Calculated properties

Within r2SCAN, ZnGa₂SiO₆ (space group P2/m, No. 10) is found to have a volumetric mass density of 5.29 g/cm³, an energy above the lowest-energy combination of other phases of 58 meV atom⁻¹ and an E_coh of 5.14 eV per atom.
LiZn₂CoMn₂O₈ (space group P4₃2₁2, No. 96) was studied in r2SCAN+U, where its volumetric mass density equals 5.31 g/cm³ and its energy above the lowest-energy combination of other phases equals 2 meV atom⁻¹.
Within r2SCAN, Fe₂SnGe (space group P6/mmm, No. 191) is found to have a volumetric mass density of 7.54 g/cm³, an energy above the lowest-energy combination of other phases of 106 meV atom⁻¹, an E_coh of 4.06 eV per atom and a density of states at the Fermi energy of 0.46 per eV per atom.
PtSnS2 (space group C2/c) was studied in r2SCAN+rVV10, where its volumetric mass density equals 7.47 g/cm³, its energy above the lowest-energy combination of other phases equals 92 meV atom⁻¹ and its E_coh equals 4.44 eV per atom.
Within r2SCAN+U+rVV10, CoSnWO₆ (space group P1̄, No. 2) is found to have a volumetric mass density of 7.50 g/cm³ and an energy above the lowest-energy combination of other phases of 12 meV atom⁻¹.
Within r2SCAN, LiCo₄Mn₅Al₅P₅N₂₀ (space group I4̄, No. 82) is found to have a volumetric mass density of 4.36 g/cm³, an energy above the lowest-energy combination of other phases of 0 meV atom⁻¹, an E_coh of 5.00 eV per atom and a density of states at the Fermi energy of 0.16 per eV per atom.
Within r2SCAN+rVV10, NiCoMoS₄ (space group R3m, No. 160) is found to have a volumetric mass density of 5.24 g/cm³, an E_coh of 4.69 eV per atom and a density of states at the Fermi energy of 0.467 per eV per atom.
In the lab, Cu4Si (phase not stated) shows a density of 7.53 g/cm³. Cu₄Si (space group I4/m, No. 87) was studied in r2SCAN, where its volumetric mass density equals 8.11 g/cm³, its E_coh equals 4.10 eV per atom and its density of states at the Fermi energy equals 0.246 per eV per atom.